Computed values

Al<sub>6</sub>PtNiRh<sub>4</sub> in C2/m, no. 12 by GGA-PBEsol → bulk modulus B 202 GPa